Calculated properties

Task: estimate the DFT-r2SCAN result for tetragonal Ba₂AuZn₄Ga₃ (P4̄m2, #115).
Answer: EFG Vzz (Au) 27.3 ×10²¹ V/m² and Au-site field-gradient asymmetry parameter 0.00

Task: estimate the DFT-r2SCAN result for monoclinic Co₂Ni₂Pt (C2/m, #12).
Answer: EFG Vzz (Pt) 1.95 ×10²¹ V/m² and Pt-site field-gradient asymmetry parameter 0.88

Task: estimate the DFT-r2SCAN result for monoclinic Ag₂HgZnF₆ (P2₁/c, #14).
Answer: EFG Vzz (Hg) 2.44 ×10²¹ V/m², Hg-site field-gradient asymmetry parameter 0.99, Hg quadrupolar coupling magnitude 22.8 MHz and highest NQR transition frequency for Hg 13.1 MHz

Q: What does DFT-r2SCAN give for orthorhombic PuOsB₄ (Pbam, #55)?
A: The EFG Vzz (Os) is -6.84 ×10²¹ V/m², the Os-site field-gradient asymmetry parameter is 0.90, the Os quadrupolar coupling magnitude is 142 MHz and the highest NQR transition frequency for Os is 80.1 MHz.

Q: What does DFT-r2SCAN give for orthorhombic Ni₂IrZn₈ (Cmmm, #65)?
A: The EFG Vzz (Ir) is 16.3 ×10²¹ V/m² and the Ir-site field-gradient asymmetry parameter is 0.85.

Q: What does DFT-r2SCAN give for tetragonal Ca₂Rh₃AuSn₄ (P4̄m2, #115)?
A: The EFG Vzz (Au) is 11.7 ×10²¹ V/m² and the Au-site field-gradient asymmetry parameter is 0.00.

Q: What does DFT-r2SCAN give for monoclinic CrRu₆Ir₂ (C2/m, #12)?
A: The EFG Vzz (Ir) is -3.44 ×10²¹ V/m² and the Ir-site field-gradient asymmetry parameter is 0.86.

Task: estimate the DFT-r2SCAN result for orthorhombic Sc₃IrSi₃ (Pnma, #62).
Answer: EFG Vzz (Ir) 5.59 ×10²¹ V/m², Ir-site field-gradient asymmetry parameter 0.60, Ir quadrupolar coupling magnitude 110 MHz and highest NQR transition frequency for Ir 58.4 MHz

Q: What does DFT-r2SCAN give for tetragonal Cu₂IrIn (P4/mmm, #123)?
A: The EFG Vzz (Ir) is -11.9 ×10²¹ V/m² and the Ir-site field-gradient asymmetry parameter is 0.00.

Q: What does DFT-r2SCAN give for tetragonal PtAu₆Zn (I4/mmm, #139)?
A: The EFG Vzz (Pt) is -13.7 ×10²¹ V/m² and the Pt-site field-gradient asymmetry parameter is 0.00.

Q: What does r2SCAN+rVV10 give for tetragonal Ca₄AuBiO (I4mm, #107)?
A: The EFG Vzz (Au) is 27.7 ×10²¹ V/m², the Au-site field-gradient asymmetry parameter is 0.00, the Au quadrupolar coupling magnitude is 366 MHz and the highest NQR transition frequency for Au is 183 MHz.

Q: What does DFT-r2SCAN give for tetragonal Cs₂HgF₄ (I4/mmm, #139)?
A: The EFG Vzz (Hg) is -12.0 ×10²¹ V/m² and the Hg-site field-gradient asymmetry parameter is 0.00.

Q: What does DFT-r2SCAN give for orthorhombic Fe₃Pt (Pmmm, #47)?
A: The EFG Vzz (Pt) is 6.88 ×10²¹ V/m² and the Pt-site field-gradient asymmetry parameter is 0.36.

Q: What does r2SCAN+rVV10 give for tetragonal Rb₂HgSnTe₄ (I4̄2m, #121)?
A: The EFG Vzz (Hg) is -5.76 ×10²¹ V/m² and the Hg-site field-gradient asymmetry parameter is 0.00.

Q: What does DFT-r2SCAN give for Ag2Au3F6 (R-3c)?
A: The EFG Vzz (Au) is -9.10 ×10²¹ V/m², the Au-site field-gradient asymmetry parameter is 0.02, the Au quadrupolar coupling magnitude is 120 MHz and the highest NQR transition frequency for Au is 60.2 MHz.

Q: What does DFT-r2SCAN give for Sr2LuOsO6 (P21/c)?
A: The EFG Vzz (Os) is 0.95 ×10²¹ V/m², the Os-site field-gradient asymmetry parameter is 0.77, the Os quadrupolar coupling magnitude is 19.7 MHz and the highest NQR transition frequency for Os is 10.8 MHz.

Task: estimate the DFT-r2SCAN result for tetragonal Pt₂AuAl₂ (P4/mbm, #127).
Answer: EFG Vzz (Pt) -9.83 ×10²¹ V/m², Pt-site field-gradient asymmetry parameter 0.86, EFG Vzz (Au) 10.1 ×10²¹ V/m², Au-site field-gradient asymmetry parameter 0.00, Au quadrupolar coupling magnitude 134 MHz and highest NQR transition frequency for Au 66.9 MHz

Task: estimate the DFT-r2SCAN result for tetragonal La₂Nb₂Ge₂N (I4/mmm, #139).
Answer: EFG Vzz (Ge) -1.40 ×10²¹ V/m², Ge-site field-gradient asymmetry parameter 0.00, Ge quadrupolar coupling magnitude 6.64 MHz and highest NQR transition frequency for Ge 1.11 MHz

Q: What does DFT-r2SCAN give for orthorhombic Mg₈Pt₂Cu (Immm, #71)?
A: The EFG Vzz (Pt) is -2.31 ×10²¹ V/m² and the Pt-site field-gradient asymmetry parameter is 0.05.

Q: What does DFT-r2SCAN give for monoclinic Hf₃Pt₂Al₄ (C2/m, #12)?
A: The EFG Vzz (Pt) is -6.32 ×10²¹ V/m² and the Pt-site field-gradient asymmetry parameter is 0.82.

Q: What does DFT-r2SCAN give for rhombohedral Ba₂Rh₃IrO₁₂ (R3m, #160)?
A: The EFG Vzz (Ir) is -33.4 ×10²¹ V/m², the Ir-site field-gradient asymmetry parameter is 0.01, the Ir quadrupolar coupling magnitude is 660 MHz and the highest NQR transition frequency for Ir is 330 MHz.

Q: What does DFT-r2SCAN give for orthorhombic Sc₄AuS₂ (Cmcm, #63)?
A: The EFG Vzz (Au) is -21.0 ×10²¹ V/m², the Au-site field-gradient asymmetry parameter is 0.85, the Au quadrupolar coupling magnitude is 277 MHz and the highest NQR transition frequency for Au is 154 MHz.

Task: estimate the DFT-r2SCAN result for PtCuAuZn (Pmmm).
Answer: EFG Vzz (Au) 20.6 ×10²¹ V/m², Au-site field-gradient asymmetry parameter 0.49, Au quadrupolar coupling magnitude 272 MHz and highest NQR transition frequency for Au 141 MHz

Task: estimate the DFT-r2SCAN result for tetragonal Mg₂IrAg₂ (I4/mmm, #139).
Answer: EFG Vzz (Ir) 10.7 ×10²¹ V/m² and Ir-site field-gradient asymmetry parameter 0.00

Task: estimate the DFT-r2SCAN result for monoclinic La₂RhCuAu (P2₁/m, #11).
Answer: EFG Vzz (Au) -17.0 ×10²¹ V/m², Au-site field-gradient asymmetry parameter 0.70, Au quadrupolar coupling magnitude 224 MHz and highest NQR transition frequency for Au 121 MHz

Task: estimate the DFT-r2SCAN result for RbAuO2 (Cmcm).
Answer: EFG Vzz (Au) -13.4 ×10²¹ V/m² and Au-site field-gradient asymmetry parameter 0.62

Q: What does DFT-r2SCAN give for trigonal SrPtIrO₆ (P312, #149)?
A: The EFG Vzz (Ir) is 11.9 ×10²¹ V/m² and the Ir-site field-gradient asymmetry parameter is 0.00.

Task: estimate the DFT-r2SCAN result for orthorhombic HfMnIr₂ (Pmmm, #47).
Answer: EFG Vzz (Ir) 11.5 ×10²¹ V/m², Ir-site field-gradient asymmetry parameter 0.96, Ir quadrupolar coupling magnitude 227 MHz and highest NQR transition frequency for Ir 130 MHz

Task: estimate the DFT-r2SCAN result for tetragonal HoIrSi₃ (I4mm, #107).
Answer: EFG Vzz (Ir) -9.50 ×10²¹ V/m², Ir-site field-gradient asymmetry parameter 0.00, Ir quadrupolar coupling magnitude 187 MHz and highest NQR transition frequency for Ir 93.7 MHz

Q: What does DFT-r2SCAN give for hexagonal BaAuIn (P6̄m2, #187)?
A: The EFG Vzz (Au) is 36.4 ×10²¹ V/m² and the Au-site field-gradient asymmetry parameter is 0.00.

Q: What does r2SCAN+rVV10 give for triclinic Cu₂Au₂Se₇ (P1̄, #2)?
A: The EFG Vzz (Au) is 22.9 ×10²¹ V/m² and the Au-site field-gradient asymmetry parameter is 0.26.

Task: estimate the DFT-r2SCAN result for tetragonal Ti₂TaAu (P4/mmm, #123).
Answer: EFG Vzz (Au) -29.3 ×10²¹ V/m², Au-site field-gradient asymmetry parameter 0.00, Au quadrupolar coupling magnitude 388 MHz and highest NQR transition frequency for Au 194 MHz